Simulation summary

| compound | space group | functional | remark | mixing energy relative to ZrSn2S4Se2 and ZrPt2S4Se2 in the Cm structure [meV/atom] |
|---|---|---|---|---|
| ZrSnPtS4Se2 | #8 | SCAN | doubtful: it includes the strain energy of another functional's geometry | 9.020 |